compound & symmetry & system & theory & remark & result \\
\hline
Ti$_{4}$MoIr$_{3}$ & I4/mmm & - & HSE & - & theoretical bandgap energy 0.00 eV \\
In$_{7}$FeP$_{8}$ & P$\bar{4}$m2 & well-separated dopants & HSE & doubtful: the cells may be in different spin or electronic states, so their differences needn't come from the stated change & energy of the pair relative to the two isolated defects 0.030 eV \\
CrTi2Te4 & - & (110) film, about 7 Å thick (on the ordered crystal's own axes), with S for the outermost Te & HSE & doubtful & net magnetic moment μ 0.57 μ_B/atom \\
AgAuAl$_{2}$O$_{4}$ & P$\bar{6}$m2 & neutral Au vacancy, 32-atom host supercell, chemical potentials taken from the elemental phases & SevenNet-l3i5+D3(BJ) (machine-learned potential) & - & formation enthalpy 0.54 eV \\
La$_{2}$LuScO$_{6}$ & P3m1 & - & SOGGA & - & electron effective mass m* 1.22 mₑ \\
HgZn$_{3}$STe$_{3}$(0 1 0) slab & Amm2 & t$_{film}$ = 12.7 Å & GGA-PBEsol & - & ionisation energy 5.14 eV \\
WMo$_{4}$S$_{4}$Se$_{6}$ & Cm & nanosheet, thickness 1 layer & rVV10 & - & cleavage energy E$_{cl}$ 0.45 J m⁻² \\
Cu$_{2}$SnS$_{3}$ & Fdd2 & - & PBEsol+D3(BJ) & - & theoretical bandgap energy 0.00 eV \\
Mo3Cr & Pm-3n & neutral Mo vacancy, 32-atom cell, Mo-rich & GGA-PBEsol & - & formation enthalpy 3.56 eV \\
Fe8Si & I4/mmm & (101) surface, 9.3 Å film & rMS-RPBEl & - & DOS within ~0.2 eV of E$_{F}$ 0.725 states/eV per atom; spin polarisation near the Fermi level -34.25 %; largest single-site spin moment (m$_{max}$) 2.865 μB \\
TaMoSi$_{2}$C$_{4}$ & P3m1 & - & PET-OMat-S (machine-learned potential) & without LO-TO splitting & maximum zone-center phonon frequency (no LO-TO splitting) 787 cm^-1 \\
LiCaBi(1 0 0) slab & Pnma & t$_{film}$ = 3.8 Å & r2SCAN+D3(BJ)-ATM & - & ionisation energy 3.01 eV \\